Calculated properties

DFT-PBEsol run on α-cristobalite SiO2(101) surface with 4.9 single silanol groups per nm², band of the umbrella of CH3 bonded to Al (2 modes per cell) at the reacting site after the step O-SiMe3* + AlMe3 → O-AlMe2* + SiMe4 (earlier: SiMe3(NMe2) binds at O-H and loses NMe2 as HNMe2), 1.6 nm² cell (remark: such values missed their lab check in r2SCAN+rVV10; the product may have lower forms) finished: intensity-weighted band center in the harmonic approximation = 1153 cm⁻¹
G0W0@ωB97X-D3(BJ)//ωB97X-D3(BJ) run on gaseous SeCl(OEt), name: chloro(ethoxo)selenium finished: binding energy of the occupied level numbered 7 from the HOMO, degenerate sets counted once = 14.2 eV, binding energy of the occupied level numbered 8 from the HOMO, degenerate sets counted once = 15.0 eV, binding energy of the occupied level numbered 9 from the HOMO, degenerate sets counted once = 16.7 eV